Rb₂LiVCl₆ (space group C2/m) by r2SCAN+U → rms displacement of Rb along the a axis at 298 K 0.171 angstrom, r.m.s. amplitude of vibration of rubidium parallel to the b axis at 298 K 0.171 angstrom, √⟨u_c²⟩ of Rb at 298 K 0.192 angstrom, rms displacement of Li along the a axis at 298 K 0.185 angstrom, r.m.s. amplitude of vibration of lithium parallel to the b axis at 298 K 0.183 angstrom, √⟨u_c²⟩ of Li at 298 K 0.157 angstrom
RbLiMoO4 (space group Cc), holes by HSE06 + SOC (remark: The holes are so heavy that they may hop rather than move in bands, which the calculation assumes) → Seebeck coefficient (1e+18 cm⁻³ doping, 300 K) 747 μV/K, Seebeck coefficient (1e+19 cm⁻³ doping, 300 K) 549 μV/K, Seebeck coefficient (1e+20 cm⁻³ doping, 300 K) 351 μV/K, Seebeck coefficient (1e+21 cm⁻³ doping, 300 K) 159 μV/K